Simulation summary

Calculations on SiO2 [Cc] (-3% uniaxial strain along [100]) with DFT-PBEsol yield an electron effective mass m* of 0.55 mₑ. Measurements on SiO2 (amorphous) find an electron mass of 0.5 m_e (film, tunnelling effective mass, thermally grown thin oxide, Fowler-Nordheim tunnelling).
Calculations on ordered In<sub>0.5</sub>Al<sub>1.5</sub>O<sub>3</sub> [R3, rhombohedral] with DFT-r2SCAN yield an electron effective mass m* of 0.39 mₑ.